Calculated properties

AlN, Ca_Al–Ca_Al center, charge +1, spin 3/2, about C1 symmetry, nucleus: Al with 4 N at 1.86 to 1.89 Å, 1.86 Å from the atom with the most spin; DD-PBE0 on HSE06 geometries (remark: the ground state is unsure); ²⁷Al quadrupolar coupling constant 4.13 MHz; net spin within the atom's Voronoi cell -0.003 electrons
alpha-Al2O3 (space group R-3c), interstitial Pt, charge -1, spin 1/2, about C1 symmetry, nucleus: Al with 4 O at 1.77 to 2.00 Å, 2.29 Å from the atom with the most spin; r2SCAN on HSE06 geometries (remark: this charge is never the stable one); ²⁷Al quadrupolar coupling constant -11.7 MHz; net spin within the atom's Voronoi cell 0.048 electrons